DFT results

r²SCAN run on Mn2NSe (I-42d) finished: shear modulus = 22 GPa, Young's modulus (Y) = 62 GPa
r²SCAN run on Sr2LaZnTe2 (P-3m1) finished: shear modulus = 19 GPa, Young's modulus (Y) = 47 GPa
r2SCAN+rVV10 run on hafnium oxysulfide (HfOS) (P4/nmm) finished: shear modulus = 102 GPa, Young's modulus (Y) = 260 GPa
r²SCAN run on KBaTlGe (F-43m) finished: shear modulus = 12 GPa, Young's modulus (Y) = 31 GPa
r²SCAN run on Hf2Co2SnBi (P-4m2) finished: shear modulus = 58 GPa, Young's modulus (Y) = 151 GPa
r2SCAN+rVV10 run on RbTl2LaS3 (P21/m) finished: shear modulus = 11.1 GPa, Young's modulus (Y) = 28.5 GPa
r²SCAN run on ScAsTe (Pnma) finished: shear modulus = 47 GPa, Young's modulus (Y) = 117 GPa
r²SCAN run on KSrI3 (R3c) finished: shear modulus = 5 GPa, Young's modulus (Y) = 13 GPa